Computed values

Compound  Symmetry  Theory  Average Bader volume of Ba [Å³]  Average Bader volume of Si [Å³]  Average Bader volume of Sb [Å³]
Ba5Si2Sb  I4/mcm  r2SCAN meta-GGA  33.4  40.9  58.1